Calculated properties

GeSi15C16 (Pm, no. 6) was studied in HSE06+D3, where its formation energy equals -0.31 eV atom⁻¹.
Na2Zr9O6N6 (C2/m, no. 12) was studied in r2SCAN, where its formation energy equals -2.42 eV atom⁻¹.
Within r2SCAN, Ta2HgC (P-3m1, no. 164) is found to have a formation energy of -0.42 eV atom⁻¹.
Zr3Ir3SiP2 (Pnma, no. 62) was studied in r2SCAN, where its formation energy equals -1.25 eV atom⁻¹.
Cd2Sn2Sb3As (C2, no. 5) was studied in r2SCAN+rVV10, where its formation energy equals -0.08 eV atom⁻¹.
Within r2SCAN+rVV10, AlSb2 (Cmc21) is found to have a formation energy of -0.08 eV atom⁻¹.
Within r2SCAN, Y3Pd8Si8 (P4/mmm, no. 123) is found to have a formation energy of -0.80 eV atom⁻¹.
Within r2SCAN+rVV10, Hg11Te12 (P-42m, no. 111) is found to have a formation energy of -0.11 eV atom⁻¹.